ωB97X-D3(BJ) predicts that gaseous Ge(OH)(dmamp)⁺ (doublet, cation of: (1-dimethylamino-2-methyl-2-propoxo)(hydroxo)germanium) has a shortest Ge–O bond length (central atom to ligand) of 1.754 Å, a longest Ge–O distance from the central atom to a ligand of 1.760 Å, an interatomic distance d(Ge-N) of 2.028 Å, a smallest ∠(N–Ge–O) of 91 degrees, a largest ∠N–Ge–O of 102 degrees and a ∠O–Ge–O of 113 degrees. ωB97X-D3(BJ) predicts that gaseous GeO(OH)⁻ (singlet, anion of: hydroxooxogermanium) has a shortest Ge–O bond length (central atom to ligand) of 1.684 Å, a longest Ge–O distance from the central atom to a ligand of 1.876 Å and a ∠O–Ge–O of 103 degrees.